Calculated properties

DFT-LDA run on ZrTa2C3 (#71) finished: formation energy = -0.78 eV/atom
vdW-DF run on HfTiSnPtSe8 (#10) finished: formation energy = -0.77 eV/atom
revTPSS run on CaOCl (#12) (remark: doubtful: it includes the strain energy of another functional's geometry) finished: formation energy = -2.22 eV/atom
MACE-MPA-0 (machine-learned potential) run on LuCo4Au (#216) finished: formation energy = -0.19 eV/atom
SevenNet-0 (machine-learned potential) run on BaSrCdSb2 (#8) (remark: doubtful: it relaxed to a cell whose proportions differ from the given one's by over 8%) finished: formation energy = -0.88 eV/atom
HSE06+D3(BJ) run on ZnAl2S4 (R-3m) finished: formation energy = -1.16 eV/atom
MACE-MPA-0 (machine-learned potential) run on Mg6HfO8 (Fm-3m) finished: formation energy = -2.89 eV/atom
r2SCAN meta-GGA run on MgRh2PdB (P4/mmm) finished: formation energy = -0.43 eV/atom
r2SCAN meta-GGA run on YZn2Al (#38) finished: formation energy = -0.43 eV/atom
HSE06 hybrid DFT run on IrRh3 (#139) finished: formation energy = -0.02 eV/atom
DFT-LDA run on Cs2TiF6 (#225) finished: formation energy = -3.49 eV/atom
WC run on InGeO3 (#162) finished: formation energy = -1.46 eV/atom
DFT-LDA run on CGe13 (#119) (remark: doubtful: it includes the strain energy of another functional's geometry) finished: formation energy = 0.22 eV/atom
HSE06 hybrid DFT run on Ta2MoZn (#123) finished: formation energy = -0.11 eV/atom
DFT (PBEsol) run on CuAlBr4 (#82) finished: formation energy = -0.97 eV/atom
optB88-vdW run on WMo2C3 (#8) (remark: doubtful: it includes the strain energy of another functional's geometry) finished: formation energy = -0.22 eV/atom